First-principles data

Calculations on AlMn2Ge [I4mm, no. 107] (fixed Mn2GaGe cell) with r²SCAN (remark: doubtful: the cells may be in different spin or electronic states, so their differences needn't come from the stated change) yield a lowest optical phonon at the zone centre (negative if imaginary) of 91.40 cm⁻¹. Calculations on K2GeClBr3 [Immm, no. 71] with r²SCAN yield a calculated smallest direct gap of 1.284 eV. Calculations on SnInAuAg3 [P3m1, no. 156] with r²SCAN yield a resistivity times mean free path, ρλ (along c) of 12.71 10⁻¹⁶ Ω m². With SCAN, we obtain for Ga3Mg [Pm-3m, no. 221] a volume of 18 Å³ per atom. Calculations on CuSrSF [P4/nmm, no. 129] with r²SCAN (remark: without LO-TO splitting) yield a top optical phonon of 328 cm⁻¹. With GGA-PBEsol, we obtain for SnIn2CdO6 [R3, no. 146] a hole mass (harmonic mean over directions) of 1.931 m_e, a shear modulus (Hill average) of 55.18 GPa, a Young's modulus (Hill average) of 148.2 GPa, an elastic constant C11 of 266.5 GPa and an elastic constant C12 of 147.2 GPa. Calculations on V2WC3 [Cm, no. 8] with PET-MAD-S 1.6 (machine-learned potential) yield a lowest optical phonon at the zone centre (negative if imaginary) of 216.3 cm⁻¹. Calculations on ordered PtSe0.5S0.5 [Fmmm, no. 69] (under uniaxial strain of -2.25% in the [100] direction) with OFR2 (remark: doubtful: the gap is so narrow that the bands may be crossed or inverted) yield a calculated smallest direct gap of 0.134 eV. Calculations on B3Al2As4Sb [R3m, no. 160] with r²SCAN yield a density of 4.630 g/cm³, a mean distance to the nearest neighbour of 2.210 Å, a lattice constant a of 3.701 Å, a lattice constant c of 46.06 Å and a mean distance from the B site to its 4 nearest neighbours of 2.219 Å. Calculations on W2S3Te [Pm] with rev-vdW-DF2 yield a calculated smallest direct gap of 1.407 eV. Calculations on GaB3As2PSb [Cm, no. 8] with PET-OMat-S (machine-learned potential) yield a bulk modulus of 102 GPa. Calculations on ordered Sn0.5Si0.5O2 [Cmmm, no. 65] with r²SCAN yield a lowest optical phonon at the zone centre (negative if imaginary) of 149.3 cm⁻¹, a mean lattice thermal conductivity at 300 K of 31.20 W/(m K) and a mean lattice thermal conductivity at 300 K with a single isotope of each element of 32.48 W/(m K). With GGA-PBEsol, we obtain for PdMgSrGe2 [I-4m2, no. 119] a density of states within about 0.2 eV of the Fermi level of 0.336 states/eV per atom, a shear modulus (Hill average) of 43.02 GPa, a Young's modulus (Hill average) of 107.8 GPa, an elastic constant C11 of 121.2 GPa, an elastic constant C12 of 36.81 GPa and an elastic constant C13 of 51.04 GPa. With GGA-PBEsol, we obtain for MgCa3F8 [Immm, no. 71] (fixed MgCd3F8 cell) (remark: without LO-TO splitting) a top optical phonon of 474 cm⁻¹. Calculations on Cd2BaO3 [P-3m1, no. 164] with PBEsol+SOC (remark: doubtful) yield a hole mass (harmonic mean over directions) of 1.046 m_e. With r²SCAN, we obtain for MgGeN2 [R-3m] (-3% biaxial strain in the (10-10) plane, other dimensions held) an energy relative to the unstrained cell of 31.74 meV/atom and a mean in-plane stress, positive in tension of -18.79 GPa. Calculations on α-platinum dioxide [P6_3mc, no. 186] with r²SCAN+rVV10 yield a volume of 12 Å³ per atom. With r²SCAN+D3(BJ)-ATM+SOC, we obtain for monoclinic BiBa2SbO6 (under uniaxial strain of +1% in the [100] direction) an energy relative to the unstrained cell of 0.818 meV/atom and a uniaxial stress, positive in tension of 1.668 GPa. Calculations on ordered Mg0.25Hg0.75Te [P-43m, no. 215] with r²SCAN yield a volume of 35 Å³ per atom. With TASK, we obtain for Mg2GeZnO4 [Pmm2, no. 25] (fixed Mg2SnZnO4 cell) a calculated smallest direct gap of 3.003 eV. With HSE, we obtain for Y2SbTe [R3m, no. 160] a volume of 30 Å³ per atom. Calculations on AgSO4 (silver(II) sulfate) [P-1, no. 2] ((010)-plane biaxial strain: +3%, cell clamped out of plane) with r²SCAN yield a mean distance to the nearest neighbour of 1.594 Å, a shortest distance from S to its first shell of neighbours of 1.471 Å and a longest distance from S to its first shell of neighbours of 1.499 Å. Calculations on AgZnAu10 [C2/m, no. 12] with r²SCAN yield an energy of formation of -0.1 eV per atom. Calculations on Au2RuCo [I-4m2, no. 119] (fixed RuRhAu2 cell) with LDA (VWN) yield a calculated band gap of 0.0 eV.